Relaxed structures from a DFT study of a recoiling Sb atom in GaSb (F-43m); bonded to 4 Ga, 144-atom cell at 0 K, 55° from pointing at a bonded neighbour, on a line that passes 1.6 Å from the Ga atom 4.8 Å ahead

They can include metastable forms, forms that only their symmetry keeps from distorting, and reference structures, such as a clean host or a free molecule. Many lattices were held, and may come from another functional. Learned potentials proposed many of the starting structures, and made any amorphous part.

A supercell after a recoil (72 Ga and 72 Sb atoms), relaxed in r2SCAN:
144
Lattice="12.2667 -9.2 -9.2 12.2667 -9.2 9.2 -12.2667 -9.2 9.2" pbc="T T T"
Sb 10.946 -10.711 -7.54
Ga 9.324 -9.202 -6.087
Ga 12.529 -12.172 -5.892
Sb 10.874 -13.775 -4.558
Sb 7.781 -10.725 -4.552
Sb 16.981 -13.822 -4.518
Sb 14.197 -10.798 -4.28
Ga 12.424 -15.297 -3.042
Ga 9.324 -12.266 -3.024
Ga 6.239 -9.192 -3.031
Ga 15.989 -12.287 -2.511
Sb 4.672 -10.747 -1.555
Sb 10.879 -16.841 -1.51
Sb 7.772 -13.818 -1.519
Sb 13.983 -13.791 -1.498
Sb 10.883 -10.73 -1.524
Sb 7.766 -7.651 -1.505
Sb 4.828 -4.45 -1.493
Sb 1.871 -7.101 -1.343
Ga 3.109 -9.153 -0.062
Ga 0.126 -18.385 0.047
Ga 6.269 -18.403 0.044
Ga 3.199 -15.39 0.046
Ga 9.335 -15.32 0.026
Ga 6.218 -12.274 -0.001
Ga 12.477 -12.206 -0.005
Ga 9.32 -9.209 -0.014
Ga 6.243 -6.107 0.043
Ga 3.188 -3.013 0.038
Ga 12.306 -18.427 0.065
Ga 15.394 -15.39 0.06
Ga 0.049 -12.466 0.159
Ga 0.055 -5.916 0.168
Sb 16.959 -13.816 1.497
Sb 10.877 -13.716 1.492
Sb 1.602 -10.729 1.502
Sb 7.767 -10.735 1.511
Sb -1.424 -7.671 1.52
Sb 4.689 -7.659 1.541
Sb 4.726 -19.915 1.596
Sb 10.738 -19.939 1.625
Sb 16.963 -19.935 1.555
Sb 1.669 -16.903 1.608
Sb 7.795 -16.856 1.59
Sb 13.857 -16.904 1.582
Sb 20.032 -16.906 1.564
Sb 4.702 -13.807 1.559
Sb -1.493 -13.945 1.658
Sb 1.671 -4.484 1.672
Ga -3.107 -12.265 2.95
Ga 12.389 -15.228 3.022
Ga 15.459 -12.188 2.953
Ga 6.222 -9.218 3.048
Ga 18.53 -21.446 3.095
Ga 15.44 -18.375 3.106
Ga 6.254 -15.318 3.115
Ga 18.506 -15.328 3.054
Ga 3.158 -12.239 3.051
Ga 9.328 -12.23 3.055
Ga 0.09 -9.211 3.07
Ga -2.917 -6.099 3.066
Ga 3.174 -6.131 3.116
Ga 6.233 -21.457 3.167
Ga 3.194 -18.418 3.189
Ga 0.112 -15.409 3.156
Ga 9.151 -18.468 3.251
Sb 14.064 -20.286 4.387
Sb 10.673 -16.627 4.515
Sb 13.937 -13.689 4.544
Sb -1.501 -10.758 4.526
Sb 10.936 -10.703 4.512
Sb 16.976 -16.836 4.637
Sb -4.512 -13.794 4.606
Sb 1.609 -13.753 4.584
Sb 7.736 -13.695 4.606
Sb 4.672 -10.71 4.613
Sb -4.428 -7.709 4.551
Sb 1.616 -7.675 4.611
Sb 7.792 -7.737 4.57
Sb -1.4 -16.924 4.682
Sb 4.718 -16.838 4.671
Sb 7.49 -19.859 4.898
Ga 15.582 -21.676 6.105
Ga 9.082 -21.618 6.075
Ga -2.962 -15.338 6.143
Ga 3.151 -15.255 6.1
Ga 15.618 -15.055 6.064
Ga 0.037 -12.266 6.104
Ga -5.955 -12.156 6.123
Ga 12.393 -12.222 6.124
Ga -2.889 -9.171 6.121
Ga 9.374 -9.213 6.092
Ga 6.225 -6.266 6.093
Ga -5.937 -6.23 6.134
Ga 0.207 -18.426 6.172
Ga 12.428 -17.329 6.226
Ga 9.199 -15.193 6.189
Ga 6.218 -12.2 6.173
Ga 3.118 -9.212 6.163
Ga 5.721 -18.358 6.675
Sb 13.079 -19.657 6.927
Sb 1.72 -16.852 7.647
Sb 10.842 -26.08 7.685
Sb 7.641 -23.12 7.677
Sb 13.926 -23.071 7.705
Sb 7.723 -16.828 7.68
Sb -1.434 -13.812 7.678
Sb 4.712 -13.768 7.686
Sb 10.833 -13.712 7.691
Sb -4.424 -10.672 7.678
Sb 1.561 -10.746 7.682
Sb 7.826 -10.701 7.679
Sb 13.92 -10.702 7.678
Sb -7.524 -7.691 7.685
Sb 4.666 -7.709 7.692
Sb 10.534 -20.315 7.859
Ga 5.721 -21.51 8.693
Ga 3.724 -18.361 8.664
Ga 9.264 -24.574 9.217
Ga 9.225 -18.384 9.21
Ga 0.131 -15.381 9.167
Ga -2.977 -12.28 9.221
Ga 3.147 -12.253 9.199
Ga 6.236 -9.212 9.205
Ga 6.296 -15.248 9.254
Ga 9.373 -12.176 9.272
Sb 1.92 -19.8 10.446
Sb 7.538 -20.041 10.472
Sb -1.403 -16.885 10.711
Sb 4.752 -16.861 10.668
Sb 1.638 -13.852 10.693
Sb -4.498 -13.78 10.791
Sb 7.83 -13.722 10.76
Ga 0.267 -18.412 12.113
Ga 6.282 -18.416 12.176
Ga 3.192 -15.371 12.227
Ga 0.005 -12.408 12.178
Ga -2.957 -15.375 12.257
Sb 4.734 -19.904 13.754
Sb 1.66 -16.874 13.779
Sb 4.837 -13.94 13.757
Sb -1.473 -13.849 13.824
Ga 3.206 -18.398 15.322
Ga 0.112 -15.364 15.347

A supercell after a recoil (72 Ga and 72 Sb atoms), relaxed in r2SCAN:
144
Lattice="12.2667 -9.2 -9.2 12.2667 -9.2 9.2 -12.2667 -9.2 9.2" pbc="T T T"
Sb 10.919 -10.722 -7.54
Ga 9.315 -9.189 -6.091
Ga 12.507 -12.233 -5.958
Sb 16.964 -13.803 -4.553
Sb 7.766 -10.703 -4.559
Sb 10.851 -13.767 -4.545
Sb 14.155 -10.808 -4.33
Ga 6.228 -15.324 -3.055
Ga 6.227 -9.16 -3.052
Ga 12.392 -15.314 -3.043
Ga 9.305 -12.245 -3.025
Ga 15.922 -12.288 -2.575
Sb 10.83 -16.841 -1.509
Sb 7.756 -13.791 -1.515
Sb 13.958 -13.796 -1.514
Sb 4.706 -10.714 -1.519
Sb 10.869 -10.729 -1.52
Sb 7.757 -7.64 -1.509
Sb 4.696 -4.563 -1.504
Ga 6.239 -18.407 0.045
Ga 15.383 -15.381 0.043
Ga 9.307 -15.306 0.029
Ga 6.228 -12.267 0.022
Ga 12.46 -12.224 0.001
Ga 3.177 -9.162 -0.008
Ga 9.308 -9.204 -0.02
Ga 0.071 -6.1 0.022
Ga 6.218 -6.106 0.031
Ga 3.159 -3.047 0.046
Ga 0.094 -18.384 0.059
Ga 12.286 -18.41 0.058
Ga 3.228 -15.39 0.07
Ga 0.249 -12.415 0.138
Sb 14.156 -10.635 1.302
Sb 20.049 -16.878 1.544
Sb 16.945 -13.805 1.479
Sb 10.876 -13.748 1.517
Sb 1.638 -10.669 1.549
Sb 7.778 -10.734 1.528
Sb 4.691 -19.921 1.59
Sb 10.731 -19.932 1.614
Sb 1.637 -16.874 1.598
Sb 7.763 -16.85 1.578
Sb 13.864 -16.899 1.556
Sb -1.509 -13.814 1.598
Sb 4.709 -13.799 1.584
Sb 4.697 -7.651 1.562
Sb -1.473 -7.627 1.572
Sb 1.621 -4.585 1.578
Ga 15.556 -18.356 2.965
Ga 18.514 -15.301 3.034
Ga -3.198 -12.189 2.976
Ga 15.433 -12.242 2.998
Ga 12.381 -21.415 3.06
Ga 18.514 -21.423 3.086
Ga 0.085 -15.342 3.125
Ga 6.246 -15.331 3.137
Ga 12.349 -15.314 3.064
Ga 3.161 -12.239 3.077
Ga 9.331 -12.249 3.064
Ga 0.04 -9.19 3.089
Ga 6.227 -9.226 3.059
Ga -2.964 -6.077 3.114
Ga 3.146 -6.122 3.101
Ga 6.236 -21.426 3.165
Ga 3.163 -18.401 3.174
Ga 9.162 -18.421 3.212
Sb 14.036 -19.857 4.481
Sb -1.551 -10.73 4.546
Sb 10.938 -10.714 4.518
Sb 16.98 -22.981 4.597
Sb 10.788 -16.827 4.604
Sb 16.984 -16.824 4.583
Sb -4.531 -13.788 4.621
Sb 7.783 -13.761 4.619
Sb 13.905 -13.768 4.57
Sb 1.592 -13.737 4.597
Sb 4.693 -10.723 4.63
Sb -4.517 -7.651 4.606
Sb 1.61 -7.675 4.611
Sb 7.798 -7.721 4.558
Sb -1.409 -16.895 4.661
Sb 4.702 -16.86 4.688
Sb 7.474 -19.782 4.872
Ga 9.06 -21.607 5.935
Ga 12.521 -18.22 6.013
Ga 15.455 -21.432 6.115
Ga -2.968 -15.329 6.146
Ga 3.136 -15.263 6.096
Ga 15.46 -15.269 6.112
Ga 12.377 -12.258 6.127
Ga 0.016 -12.236 6.105
Ga -2.979 -9.165 6.146
Ga 9.38 -9.211 6.075
Ga 6.213 -6.238 6.059
Ga 0.184 -18.425 6.161
Ga 9.264 -15.316 6.166
Ga -6.045 -12.233 6.162
Ga 6.254 -12.24 6.166
Ga 3.127 -9.21 6.16
Sb 11.75 -20.614 6.751
Ga 5.598 -18.375 6.779
Sb 10.831 -26.072 7.684
Sb 7.619 -23.058 7.653
Sb 13.997 -23.079 7.666
Sb 1.686 -16.835 7.654
Sb 7.646 -16.813 7.676
Sb 13.937 -16.774 7.688
Sb -1.443 -13.795 7.675
Sb 4.69 -13.766 7.67
Sb 10.825 -13.776 7.678
Sb -4.491 -10.715 7.691
Sb 1.546 -10.721 7.676
Sb 7.859 -10.72 7.657
Sb 13.87 -10.727 7.715
Sb -7.547 -7.689 7.683
Sb 4.679 -7.69 7.676
Ga 5.635 -21.451 8.658
Sb 9.779 -20.62 8.655
Ga 3.614 -18.328 8.794
Ga 6.292 -9.192 9.149
Ga 9.261 -24.531 9.185
Ga 0.134 -15.319 9.189
Ga -2.987 -12.281 9.226
Ga 3.148 -12.23 9.173
Ga 6.256 -15.226 9.259
Ga 9.379 -12.215 9.267
Ga 8.998 -18.231 9.42
Sb 7.291 -19.945 10.647
Sb -1.394 -16.884 10.681
Sb 4.686 -16.782 10.726
Sb 1.622 -13.751 10.723
Sb 4.764 -10.727 10.663
Sb -4.529 -13.774 10.777
Sb 7.807 -13.723 10.77
Ga 0.249 -18.401 12.131
Ga -2.969 -15.386 12.199
Ga 6.092 -18.336 12.343
Ga 3.135 -15.281 12.268
Sb -1.436 -13.846 13.727
Sb 1.636 -16.855 13.796
Sb 4.629 -19.933 13.852
Ga 0.085 -15.346 15.346
Ga 3.125 -18.397 15.381
